Computed values

CoTe2 [P-3m1] (r2SCAN structure) was studied in r2SCAN + Boltzmann transport with a constant mean free path (remark: this method missed its lab check; without dispersion, so weakly bound layers or chains may lie too far apart; so anisotropic that a polycrystal's value can lie far from the mean), where its ordinary Hall effect (OHE) coefficient in a weak a-axis magnetic field at 295 K (negative for electrons) equals 2.59 ×10⁻¹⁰ m³/C, its low-field ordinary Hall coeff. (295 K, B ∥ c, n-type negative) equals 4.07 ×10⁻¹⁰ m³/C and its low-field ordinary Hall constant at 295 K, averaged over field directions (positive if hole-like) equals 3.08 ×10⁻¹⁰ m³/C.
Li2RhIn [F-43m] (relaxed using the r2SCAN functional) was studied in PBEsol + Boltzmann transport with a constant relaxation time (remark: the same calculation in r2SCAN missed its lab check on Hall coefficients for a constant mean free path; the mean Hall coefficient's sign depends on the scattering that is assumed), where its ordinary Hall coefficient for ω_cτ ≪ 1 at 295 K (R_H < 0 for electrons) equals 0.403 ×10⁻¹⁰ m³/C.
Zr5AgSb3 [P63/mcm] (relaxed using the r2SCAN functional) was studied in LAK + Boltzmann transport with a constant relaxation time (remark: the same calculation in r2SCAN missed its lab check on Hall coefficients for a constant mean free path; so anisotropic that a polycrystal's value can lie far from the mean), where its ordinary Hall effect (OHE) coefficient in a weak a-axis magnetic field at 295 K (negative for electrons) equals -1.04 ×10⁻¹⁰ m³/C, its low-field ordinary Hall coeff. (295 K, B ∥ c, n-type negative) equals -29.1 ×10⁻¹⁰ m³/C and its low-field ordinary Hall constant at 295 K, averaged over field directions (positive if hole-like) equals -10.4 ×10⁻¹⁰ m³/C.
β-WB [Cmcm] (geometry optimized at the r²SCAN level, axis convention c < a < b) was studied in PBEsol + Boltzmann transport with a constant mean free path (remark: the same calculation in r2SCAN missed its lab check), where its ordinary Hall effect (OHE) coefficient in a weak a-axis magnetic field at 295 K (negative for electrons) equals -0.706 ×10⁻¹⁰ m³/C, its ordinary Hall coefficient R_0 at 295 K in a weak field parallel to b (negative for electron-like carriers) equals -0.800 ×10⁻¹⁰ m³/C, its low-field ordinary Hall coeff. (295 K, B ∥ c, n-type negative) equals -1.40 ×10⁻¹⁰ m³/C and its low-field ordinary Hall constant at 295 K, averaged over field directions (positive if hole-like) equals -0.967 ×10⁻¹⁰ m³/C.
ScNi2In [Fm-3m] (relaxed using the r2SCAN functional) was studied in PBEsol + Boltzmann transport with a constant relaxation time (remark: the same calculation in r2SCAN missed its lab check on Hall coefficients for a constant mean free path), where its ordinary Hall coefficient for ω_cτ ≪ 1 at 295 K (R_H < 0 for electrons) equals 0.512 ×10⁻¹⁰ m³/C.
Within HSE06 + Boltzmann transport with a constant mean free path, ZrIn2 [I41/amd] (relaxed using the r2SCAN functional) (remark: the same calculation in r2SCAN missed its lab check; a component's sign depends on the scattering that is assumed) is found to have an ordinary Hall effect (OHE) coefficient in a weak a-axis magnetic field at 295 K (negative for electrons) of 2.90 ×10⁻¹⁰ m³/C, a low-field ordinary Hall coeff. (295 K, B ∥ c, n-type negative) of 1.52 ×10⁻¹⁰ m³/C and a low-field ordinary Hall constant at 295 K, averaged over field directions (positive if hole-like) of 2.44 ×10⁻¹⁰ m³/C.
Li4Ba3Sb4 [Immm] (r2SCAN-relaxed structure, a < b < c) was studied in LAK + Boltzmann transport with a constant relaxation time (remark: the same calculation in r2SCAN missed its lab check on Hall coefficients for a constant mean free path; without dispersion, so weakly bound layers or chains may lie too far apart; its Fermi surface is small, so slight doping could change this greatly; it has a gap, or nearly one, in some functional, so may be no metal; a component's sign depends on the scattering that is assumed; so anisotropic that a polycrystal's value can lie far from the mean; numerically unsure, as it hardly conducts in one direction), where its ordinary Hall effect (OHE) coefficient in a weak a-axis magnetic field at 295 K (negative for electrons) equals 1850 ×10⁻¹⁰ m³/C, its ordinary Hall coefficient R_0 at 295 K in a weak field parallel to b (negative for electron-like carriers) equals 2980 ×10⁻¹⁰ m³/C, its low-field ordinary Hall coeff. (295 K, B ∥ c, n-type negative) equals 693 ×10⁻¹⁰ m³/C and its low-field ordinary Hall constant at 295 K, averaged over field directions (positive if hole-like) equals 1840 ×10⁻¹⁰ m³/C.
LuB2C [Pbam] (geometry optimized at the r²SCAN level, axis convention c < a < b) was studied in LAK + Boltzmann transport with a constant relaxation time (remark: the same calculation in r2SCAN missed its lab check on Hall coefficients for a constant mean free path; so anisotropic that a polycrystal's value can lie far from the mean), where its ordinary Hall effect (OHE) coefficient in a weak a-axis magnetic field at 295 K (negative for electrons) equals -0.836 ×10⁻¹⁰ m³/C, its ordinary Hall coefficient R_0 at 295 K in a weak field parallel to b (negative for electron-like carriers) equals 2.07 ×10⁻¹⁰ m³/C, its low-field ordinary Hall coeff. (295 K, B ∥ c, n-type negative) equals 3.20 ×10⁻¹⁰ m³/C and its low-field ordinary Hall constant at 295 K, averaged over field directions (positive if hole-like) equals 1.48 ×10⁻¹⁰ m³/C.
Rh2B [Pnma] (crystal structure from r2SCAN, cell edges b, a, c in order of increasing length) was studied in HSE06 + Boltzmann transport with a constant mean free path (remark: the same calculation in r2SCAN missed its lab check; a component's sign depends on the scattering that is assumed), where its ordinary Hall effect (OHE) coefficient in a weak a-axis magnetic field at 295 K (negative for electrons) equals -1.02 ×10⁻¹⁰ m³/C, its ordinary Hall coefficient R_0 at 295 K in a weak field parallel to b (negative for electron-like carriers) equals -2.68 ×10⁻¹⁰ m³/C, its low-field ordinary Hall coeff. (295 K, B ∥ c, n-type negative) equals 0.070 ×10⁻¹⁰ m³/C and its low-field ordinary Hall constant at 295 K, averaged over field directions (positive if hole-like) equals -1.21 ×10⁻¹⁰ m³/C.
rhombohedral Ni3C (relaxed using the r2SCAN functional) was studied in HSE06 + Boltzmann transport with a constant mean free path (remark: the same calculation in r2SCAN missed its lab check), where its ordinary Hall effect (OHE) coefficient in a weak a-axis magnetic field at 295 K (negative for electrons) equals -0.546 ×10⁻¹⁰ m³/C, its low-field ordinary Hall coeff. (295 K, B ∥ c, n-type negative) equals -0.623 ×10⁻¹⁰ m³/C and its low-field ordinary Hall constant at 295 K, averaged over field directions (positive if hole-like) equals -0.572 ×10⁻¹⁰ m³/C.
NiPdAs [P-62m] (relaxed using the r2SCAN functional) was studied in HSE06 + Boltzmann transport with a constant mean free path (remark: the same calculation in r2SCAN missed its lab check), where its ordinary Hall effect (OHE) coefficient in a weak a-axis magnetic field at 295 K (negative for electrons) equals 1.10 ×10⁻¹⁰ m³/C, its low-field ordinary Hall coeff. (295 K, B ∥ c, n-type negative) equals -1.28 ×10⁻¹⁰ m³/C and its low-field ordinary Hall constant at 295 K, averaged over field directions (positive if hole-like) equals 0.307 ×10⁻¹⁰ m³/C.
Within HSE06 + Boltzmann transport with a constant relaxation time, fluorite-type ScH2 [Fm-3m] (relaxed using the r2SCAN functional) (remark: the same calculation in r2SCAN missed its lab check on Hall coefficients for a constant mean free path) is found to have an ordinary Hall coefficient for ω_cτ ≪ 1 at 295 K (R_H < 0 for electrons) of 0.079 ×10⁻¹⁰ m³/C.
Ti3AlC2 [P63/mmc] (relaxed using the r2SCAN functional) was studied in HSE06 + Boltzmann transport with a constant relaxation time (remark: the same calculation in r2SCAN missed its lab check on Hall coefficients for a constant mean free path; so anisotropic that a polycrystal's value can lie far from the mean), where its ordinary Hall effect (OHE) coefficient in a weak a-axis magnetic field at 295 K (negative for electrons) equals 3.84 ×10⁻¹⁰ m³/C, its low-field ordinary Hall coeff. (295 K, B ∥ c, n-type negative) equals 1.10 ×10⁻¹⁰ m³/C and its low-field ordinary Hall constant at 295 K, averaged over field directions (positive if hole-like) equals 2.93 ×10⁻¹⁰ m³/C.
Within PBEsol + Boltzmann transport with a constant mean free path, Au2PbP2 [Cmcm] (relaxed using the r2SCAN functional, a the shortest axis and b the longest) (remark: the same calculation in r2SCAN missed its lab check) is found to have an ordinary Hall effect (OHE) coefficient in a weak a-axis magnetic field at 295 K (negative for electrons) of 2.36 ×10⁻¹⁰ m³/C, an ordinary Hall coefficient R_0 at 295 K in a weak field parallel to b (negative for electron-like carriers) of -0.185 ×10⁻¹⁰ m³/C, a low-field ordinary Hall coeff. (295 K, B ∥ c, n-type negative) of 1.66 ×10⁻¹⁰ m³/C and a low-field ordinary Hall constant at 295 K, averaged over field directions (positive if hole-like) of 1.28 ×10⁻¹⁰ m³/C.
Within PBEsol + Boltzmann transport with a constant relaxation time, Nb2Be17 [R-3m] (relaxed using the r2SCAN functional) (remark: the same calculation in r2SCAN missed its lab check on Hall coefficients for a constant mean free path) is found to have an ordinary Hall effect (OHE) coefficient in a weak a-axis magnetic field at 295 K (negative for electrons) of 4.93 ×10⁻¹⁰ m³/C, a low-field ordinary Hall coeff. (295 K, B ∥ c, n-type negative) of 1.17 ×10⁻¹⁰ m³/C and a low-field ordinary Hall constant at 295 K, averaged over field directions (positive if hole-like) of 3.67 ×10⁻¹⁰ m³/C.
LiRh3 [Imm2] (relaxed using the r2SCAN functional, a the shortest axis and b the longest) was studied in HSE06 + Boltzmann transport with a constant relaxation time (remark: the same calculation in r2SCAN missed its lab check on Hall coefficients for a constant mean free path; so anisotropic that a polycrystal's value can lie far from the mean), where its ordinary Hall effect (OHE) coefficient in a weak a-axis magnetic field at 295 K (negative for electrons) equals 0.392 ×10⁻¹⁰ m³/C, its ordinary Hall coefficient R_0 at 295 K in a weak field parallel to b (negative for electron-like carriers) equals 0.831 ×10⁻¹⁰ m³/C, its low-field ordinary Hall coeff. (295 K, B ∥ c, n-type negative) equals 1.09 ×10⁻¹⁰ m³/C and its low-field ordinary Hall constant at 295 K, averaged over field directions (positive if hole-like) equals 0.771 ×10⁻¹⁰ m³/C.
Within r2SCAN + SOC + Boltzmann transport with a constant mean free path, Zr3O [P6322] (r2SCAN structure) (remark: the same calculation in r2SCAN missed its lab check; a component's sign depends on the scattering that is assumed; so anisotropic that a polycrystal's value can lie far from the mean) is found to have an ordinary Hall effect (OHE) coefficient in a weak a-axis magnetic field at 295 K (negative for electrons) of -2.33 ×10⁻¹⁰ m³/C, a low-field ordinary Hall coeff. (295 K, B ∥ c, n-type negative) of 10.7 ×10⁻¹⁰ m³/C and a low-field ordinary Hall constant at 295 K, averaged over field directions (positive if hole-like) of 2.02 ×10⁻¹⁰ m³/C.
ZrPd2 [I4/mmm] (relaxed using the r2SCAN functional) was studied in r2SCAN + Boltzmann transport with a constant mean free path (remark: this method missed its lab check; the lattice has imaginary phonons at 295 K in one or more functionals; the mean Hall coefficient's sign depends on the scattering that is assumed; the bands' parts of the mean Hall coefficient nearly cancel, so unequal scattering could change even its sign; so anisotropic that a polycrystal's value can lie far from the mean), where its ordinary Hall effect (OHE) coefficient in a weak a-axis magnetic field at 295 K (negative for electrons) equals -1.21 ×10⁻¹⁰ m³/C, its low-field ordinary Hall coeff. (295 K, B ∥ c, n-type negative) equals 2.67 ×10⁻¹⁰ m³/C and its low-field ordinary Hall constant at 295 K, averaged over field directions (positive if hole-like) equals 0.086 ×10⁻¹⁰ m³/C.
Within r2SCAN + Boltzmann transport with a constant mean free path, Ni13In9 [C2/m] (r2SCAN structure, axes b < c < a) (remark: this method missed its lab check; the bands' parts of the mean Hall coefficient nearly cancel, so unequal scattering could change even its sign) is found to have a low-field ordinary Hall constant at 295 K, averaged over field directions (positive if hole-like) of -1.07 ×10⁻¹⁰ m³/C.
Within HSE06 + Boltzmann transport with a constant relaxation time, NbNiP2 [Pnma] (crystal structure from r2SCAN, cell edges b, a, c in order of increasing length) (remark: the same calculation in r2SCAN missed its lab check on Hall coefficients for a constant mean free path) is found to have an ordinary Hall effect (OHE) coefficient in a weak a-axis magnetic field at 295 K (negative for electrons) of 12.1 ×10⁻¹⁰ m³/C, an ordinary Hall coefficient R_0 at 295 K in a weak field parallel to b (negative for electron-like carriers) of 1.93 ×10⁻¹⁰ m³/C, a low-field ordinary Hall coeff. (295 K, B ∥ c, n-type negative) of 0.675 ×10⁻¹⁰ m³/C and a low-field ordinary Hall constant at 295 K, averaged over field directions (positive if hole-like) of 4.91 ×10⁻¹⁰ m³/C.
Within HSE06 + Boltzmann transport with a constant mean free path, TiIr [P4/mmm] (relaxed using the r2SCAN functional) (remark: the same calculation in r2SCAN missed its lab check; the lattice has imaginary phonons at 295 K in one or more functionals; the mean Hall coefficient's sign depends on the scattering that is assumed) is found to have an ordinary Hall effect (OHE) coefficient in a weak a-axis magnetic field at 295 K (negative for electrons) of 0.250 ×10⁻¹⁰ m³/C, a low-field ordinary Hall coeff. (295 K, B ∥ c, n-type negative) of -2.60 ×10⁻¹⁰ m³/C and a low-field ordinary Hall constant at 295 K, averaged over field directions (positive if hole-like) of -0.700 ×10⁻¹⁰ m³/C.
NbIrSi [Pnma] (r2SCAN structure, axes b < a < c) was studied in r2SCAN + SOC + Boltzmann transport with a constant relaxation time (remark: the same calculation in r2SCAN missed its lab check on Hall coefficients for a constant mean free path; a component's sign depends on the scattering that is assumed), where its ordinary Hall effect (OHE) coefficient in a weak a-axis magnetic field at 295 K (negative for electrons) equals -2.84 ×10⁻¹⁰ m³/C, its ordinary Hall coefficient R_0 at 295 K in a weak field parallel to b (negative for electron-like carriers) equals -4.42 ×10⁻¹⁰ m³/C, its low-field ordinary Hall coeff. (295 K, B ∥ c, n-type negative) equals -25.4 ×10⁻¹⁰ m³/C and its low-field ordinary Hall constant at 295 K, averaged over field directions (positive if hole-like) equals -10.9 ×10⁻¹⁰ m³/C.
Within HSE06 + Boltzmann transport with a constant mean free path, LuAgSn [P63mc] (relaxed using the r2SCAN functional) (remark: the same calculation in r2SCAN missed its lab check; the mean Hall coefficient's sign depends on the scattering that is assumed; so anisotropic that a polycrystal's value can lie far from the mean) is found to have an ordinary Hall effect (OHE) coefficient in a weak a-axis magnetic field at 295 K (negative for electrons) of -20.5 ×10⁻¹⁰ m³/C, a low-field ordinary Hall coeff. (295 K, B ∥ c, n-type negative) of -0.228 ×10⁻¹⁰ m³/C and a low-field ordinary Hall constant at 295 K, averaged over field directions (positive if hole-like) of -13.7 ×10⁻¹⁰ m³/C.
Within r2SCAN + Boltzmann transport with electron-phonon scattering, LiIrIn2 [Fm-3m] (remark: this method missed its lab check on Hall coefficients for a constant mean free path) is found to have an ordinary Hall coefficient for ω_cτ ≪ 1 at 295 K (R_H < 0 for electrons) of 1.49 ×10⁻¹⁰ m³/C and a phonon-limited Hall mobility μ_H at 295 K of 17 cm2/V·s.
Within r2SCAN + SOC + Boltzmann transport with a constant relaxation time, ZrBe5 [P6/mmm] (relaxed using the r2SCAN functional) (remark: the same calculation in r2SCAN missed its lab check on Hall coefficients for a constant mean free path) is found to have an ordinary Hall effect (OHE) coefficient in a weak a-axis magnetic field at 295 K (negative for electrons) of 7.27 ×10⁻¹⁰ m³/C, a low-field ordinary Hall coeff. (295 K, B ∥ c, n-type negative) of 12.3 ×10⁻¹⁰ m³/C and a low-field ordinary Hall constant at 295 K, averaged over field directions (positive if hole-like) of 8.93 ×10⁻¹⁰ m³/C.
Within r2SCAN + Boltzmann transport with a constant relaxation time, rock-salt YBi (relaxed using the r2SCAN functional) (remark: this method missed its lab check on Hall coefficients for a constant mean free path; without dispersion, so weakly bound layers or chains may lie too far apart; the mean Hall coefficient's sign depends on the scattering that is assumed) is found to have an ordinary Hall coefficient for ω_cτ ≪ 1 at 295 K (R_H < 0 for electrons) of 18.2 ×10⁻¹⁰ m³/C.
ScPtIn [P-62m] (relaxed using the r2SCAN functional) was studied in r2SCAN + SOC + Boltzmann transport with a constant relaxation time (remark: the same calculation in r2SCAN missed its lab check on Hall coefficients for a constant mean free path; so anisotropic that a polycrystal's value can lie far from the mean), where its ordinary Hall effect (OHE) coefficient in a weak a-axis magnetic field at 295 K (negative for electrons) equals 1.86 ×10⁻¹⁰ m³/C, its low-field ordinary Hall coeff. (295 K, B ∥ c, n-type negative) equals 16.4 ×10⁻¹⁰ m³/C and its low-field ordinary Hall constant at 295 K, averaged over field directions (positive if hole-like) equals 6.72 ×10⁻¹⁰ m³/C.
Hf2Pd [I4/mmm] (relaxed using the r2SCAN functional) was studied in r2SCAN + SOC + Boltzmann transport with a constant mean free path (remark: the same calculation in r2SCAN missed its lab check), where its ordinary Hall effect (OHE) coefficient in a weak a-axis magnetic field at 295 K (negative for electrons) equals 2.42 ×10⁻¹⁰ m³/C, its low-field ordinary Hall coeff. (295 K, B ∥ c, n-type negative) equals -0.981 ×10⁻¹⁰ m³/C and its low-field ordinary Hall constant at 295 K, averaged over field directions (positive if hole-like) equals 1.29 ×10⁻¹⁰ m³/C.
Within r2SCAN + Boltzmann transport with a constant mean free path, InTaSe2 [P-6m2] (r2SCAN structure) (remark: this method missed its lab check; the lattice has imaginary phonons at 295 K in one or more functionals; a component's sign depends on the scattering that is assumed) is found to have an ordinary Hall effect (OHE) coefficient in a weak a-axis magnetic field at 295 K (negative for electrons) of 7.23 ×10⁻¹⁰ m³/C, a low-field ordinary Hall coeff. (295 K, B ∥ c, n-type negative) of 1.03 ×10⁻¹⁰ m³/C and a low-field ordinary Hall constant at 295 K, averaged over field directions (positive if hole-like) of 5.16 ×10⁻¹⁰ m³/C.
Zr5AlPb3 [P63/mcm] (relaxed using the r2SCAN functional) was studied in r2SCAN + Boltzmann transport with a constant relaxation time (remark: this method missed its lab check on Hall coefficients for a constant mean free path; the mean Hall coefficient's sign depends on the scattering that is assumed; so anisotropic that a polycrystal's value can lie far from the mean), where its ordinary Hall effect (OHE) coefficient in a weak a-axis magnetic field at 295 K (negative for electrons) equals -1.65 ×10⁻¹⁰ m³/C, its low-field ordinary Hall coeff. (295 K, B ∥ c, n-type negative) equals 5.10 ×10⁻¹⁰ m³/C and its low-field ordinary Hall constant at 295 K, averaged over field directions (positive if hole-like) equals 0.602 ×10⁻¹⁰ m³/C.
Within LAK + Boltzmann transport with a constant relaxation time, Cs [P63/mmc] (r2SCAN structure) (remark: the same calculation in r2SCAN missed its lab check on Hall coefficients for a constant mean free path) is found to have an ordinary Hall effect (OHE) coefficient in a weak a-axis magnetic field at 295 K (negative for electrons) of -7.67 ×10⁻¹⁰ m³/C, a low-field ordinary Hall coeff. (295 K, B ∥ c, n-type negative) of -7.20 ×10⁻¹⁰ m³/C and a low-field ordinary Hall constant at 295 K, averaged over field directions (positive if hole-like) of -7.51 ×10⁻¹⁰ m³/C.
CrB-type ZrAl (relaxed using the r2SCAN functional, a the shortest axis and b the longest) was studied in PBEsol + Boltzmann transport with a constant relaxation time (remark: the same calculation in r2SCAN missed its lab check on Hall coefficients for a constant mean free path; so anisotropic that a polycrystal's value can lie far from the mean), where its ordinary Hall effect (OHE) coefficient in a weak a-axis magnetic field at 295 K (negative for electrons) equals 11.9 ×10⁻¹⁰ m³/C, its ordinary Hall coefficient R_0 at 295 K in a weak field parallel to b (negative for electron-like carriers) equals 0.603 ×10⁻¹⁰ m³/C, its low-field ordinary Hall coeff. (295 K, B ∥ c, n-type negative) equals 0.839 ×10⁻¹⁰ m³/C and its low-field ordinary Hall constant at 295 K, averaged over field directions (positive if hole-like) equals 4.43 ×10⁻¹⁰ m³/C.